Computed values

At the r2SCAN level, CaAu2In (Fm-3m) shows a nearest neighbours (Au–In) of 3.02 Å and a nearest neighbours (Ca–Au) of 3.02 Å.

At the r2SCAN+rVV10 level, Sn3SbTe2 (Immm) shows a nearest neighbours (Sn–Sb) of 3.04 Å and a nearest neighbours (Sn–Te) of 3.10 Å.

According to r2SCAN, Co2Ni8Zn (C2/m) has a nearest neighbours (Ni–Ni) of 2.43 Å, a nearest neighbours (Co–Ni) of 2.44 Å and a nearest neighbours (Ni–Zn) of 2.49 Å.

According to r2SCAN, Zr8Pd3Cu (P4/mmm) has a nearest neighbours (Zr–Cu) of 2.87 Å and a nearest neighbours (Zr–Pd) of 2.90 Å.

At the r2SCAN level, NiCuH (P4/mmm) shows a nearest neighbours (Ni–H) of 1.79 Å and a nearest neighbours (Cu–H) of 1.89 Å.

According to r2SCAN+rVV10, C28H34CuN4O6 (P-1) has a nearest neighbours (N–Cu) of 1.97 Å.

According to r2SCAN+rVV10, HgTcF6 (C2/m) has a nearest neighbours (Tc–F) of 1.93 Å and a nearest neighbours (Hg–F) of 2.23 Å.

According to r2SCAN+rVV10, Tl2OsBr4F2 (C2/m) has a nearest neighbours (Os–F) of 1.91 Å, a nearest neighbours (Os–Br) of 2.50 Å and a nearest neighbours (Tl–F) of 3.03 Å.

At the r2SCAN+U level, RbV2MoO8 (P-1) shows a nearest neighbours (V–O) of 1.61 Å, a nearest neighbours (Mo–O) of 1.89 Å and a nearest neighbours (Rb–O) of 2.99 Å.

At the r2SCAN+rVV10 level, C22H12S2 (P21) shows a nearest neighbours (C–H) of 1.08 Å, a nearest neighbours (C–C) of 1.37 Å and a nearest neighbours (C–S) of 1.73 Å.

According to r2SCAN, Ag6ReF12 (R-3) has a nearest neighbours (Re–F) of 1.92 Å and a nearest neighbours (Ag–F) of 2.19 Å.

According to r2SCAN, SrHfS3 (P21/m) has a nearest neighbours (Hf–S) of 2.38 Å and a nearest neighbours (Sr–S) of 2.90 Å.